When simple cubic Bi (space group Pm-3m) is calculated with PW91, the density of electronic states g(E) within roughly 0.2 eV on either side of the Fermi level is 0.557 states/eV per atom and the Fermi-surface average of v_F is 16.72 10⁵ m/s.

We ran DFT-LDA on SnTiN2 (space group R-3m) (at 10 GPa) and found that its density of electronic states g(E) within roughly 0.2 eV on either side of the Fermi level is 0.173 states/eV per atom and its Fermi-surface average of v_F is 2.752 10⁵ m/s.

When HfMoTe4 (space group P-6m2, No. 187) is calculated with rev-vdW-DF2, the density of electronic states g(E) within roughly 0.2 eV on either side of the Fermi level is 0.302 states/eV per atom.

We ran r²SCAN on NiAl2B6 (space group R-3m, No. 166) and found that its density of electronic states g(E) within roughly 0.2 eV on either side of the Fermi level is 0.265 states/eV per atom.

When AgAl (space group P6_3/mmc, No. 194) is calculated with GGA-PBE, the density of electronic states g(E) within roughly 0.2 eV on either side of the Fermi level is 0.324 states/eV per atom and the Fermi-surface average of v_F is 8.978 10⁵ m/s.

We ran GGA-PBEsol on Ti4Al2CN (space group P-3m1, No. 164) ((0001)-plane biaxial strain: +1.5%) and found that its density of electronic states g(E) within roughly 0.2 eV on either side of the Fermi level is 0.425 states/eV per atom, its ΔE vs. the undeformed cell is 5.547 meV atom⁻¹ and its mean biaxial stress (tension positive) is 4.486 GPa.

We ran LAK on B2 ZnCu and found that its density of electronic states g(E) within roughly 0.2 eV on either side of the Fermi level is 0.243 states/eV per atom and its Fermi-surface average of v_F is 13.25 10⁵ m/s.

When VPtSe4 (space group P2/m) is calculated with revTPSS, the density of electronic states g(E) within roughly 0.2 eV on either side of the Fermi level is 0.492 states/eV per atom, the degree of spin polarisation around E_F is 57.53 % and the maximum local spin moment is 1.399 μ_B.

When Co3NiCu3Zn (space group P-6m2, No. 187) (at 4 GPa) is calculated with GGA-PBEsol, the density of electronic states g(E) within roughly 0.2 eV on either side of the Fermi level is 0.803 states/eV per atom, the degree of spin polarisation around E_F is -52.24 % and the maximum local spin moment is 1.509 μ_B.

When Nb3CN2 (space group P-3m1, No. 164) ((0001)-plane biaxial strain: -1.2%) is calculated with GGA-PBEsol, the density of electronic states g(E) within roughly 0.2 eV on either side of the Fermi level is 0.435 states/eV per atom, the ΔE vs. the undeformed cell is 4.726 meV atom⁻¹ and the mean biaxial stress (tension positive) is -5.773 GPa.

We ran GGA-PBE on W3Ge2Si4 (space group C2/m, No. 12) (+1.5% shear, axes [001] and [010]) and found that its density of electronic states g(E) within roughly 0.2 eV on either side of the Fermi level is 0.128 states/eV per atom.

When Fe3Ag3Se4 (space group Cm) is calculated with revTPSS, the density of electronic states g(E) within roughly 0.2 eV on either side of the Fermi level is 0.685 states/eV per atom, the degree of spin polarisation around E_F is -49.31 % and the maximum local spin moment is 3.035 μ_B.

We ran GGA-PBEsol on L11 NiCu (space group R-3m) (remark: doubtful) and found that its density of electronic states g(E) within roughly 0.2 eV on either side of the Fermi level is 0.845 states/eV per atom and its Drude plasma energy ħω_p along the c axis is 4.543 eV.

When NbS2 (space group P-3m1) is calculated with GFN1-xTB (tight binding), the density of electronic states g(E) within roughly 0.2 eV on either side of the Fermi level is 1.109 states/eV per atom and the Fermi-surface average of v_F is 2.073 10⁵ m/s.

When NbPI (space group P-6m2, No. 187) (at 2 GPa) is calculated with DFT-LDA, the density of electronic states g(E) within roughly 0.2 eV on either side of the Fermi level is 0.536 states/eV per atom.

We ran GGA-PBE on Ru3Ni2 (space group P-3m1, No. 164) and found that its density of electronic states g(E) within roughly 0.2 eV on either side of the Fermi level is 1.260 states/eV per atom.

We ran LAK on ZrHfCN (space group Cm, No. 8) ((010)-plane biaxial strain: +1%) and found that its density of electronic states g(E) within roughly 0.2 eV on either side of the Fermi level is 0.226 states/eV per atom.

We ran GGA-PBEsol on CuPdNiZn (space group F-43m) (remark: doubtful) and found that its density of electronic states g(E) within roughly 0.2 eV on either side of the Fermi level is 0.249 states/eV per atom.

When FeHfO3 (space group R-3, No. 148) is calculated with GGA-PBE (remark: doubtful), the density of electronic states g(E) within roughly 0.2 eV on either side of the Fermi level is 0.387 states/eV per atom and the degree of spin polarisation around E_F is -100 %.

When FePd2 (space group P-3m1, No. 164) is calculated with GGA-PBE, the density of electronic states g(E) within roughly 0.2 eV on either side of the Fermi level is 0.787 states/eV per atom, the Fermi-surface average of v_F is 4.292 10⁵ m/s, the degree of spin polarisation around E_F is -63.68 % and the maximum local spin moment is 3.104 μ_B.

We ran GGA-PBE on PbHgSSe (space group Pmm2, No. 25) and found that its density of electronic states g(E) within roughly 0.2 eV on either side of the Fermi level is 0.099 states/eV per atom.

When CdFeOS (space group R3m, No. 160) (uniaxial [0001] strain of -1.5%) is calculated with GGA-PBE (remark: doubtful: the average over energy may be far from the value at the Fermi level itself, and can even change the other way), the density of electronic states g(E) within roughly 0.2 eV on either side of the Fermi level is 0.668 states/eV per atom.

We ran optB88-vdW on TiTaRu2 (space group P4/mmm, No. 123) ((110)-plane biaxial strain: +1%) and found that its density of electronic states g(E) within roughly 0.2 eV on either side of the Fermi level is 0.784 states/eV per atom and its Fermi-surface average of v_F is 3.552 10⁵ m/s.

We ran GGA-PBEsol on hcp Cu and found that its density of electronic states g(E) within roughly 0.2 eV on either side of the Fermi level is 0.321 states/eV per atom, its Fermi-surface average of v_F is 10.02 10⁵ m/s, its arithmetic mean of the Voigt and Reuss shear moduli is 57.60 GPa, its Young's modulus (Voigt–Reuss–Hill average) is 154.7 GPa, its C11 is 247.1 GPa and its C12 is 141.8 GPa. As measured, Cu (Fm-3m) has a shear modulus of 48 GPa (polycrystal, 293 K) and a Young's modulus of 129.8 GPa (298 K, OFHC grade).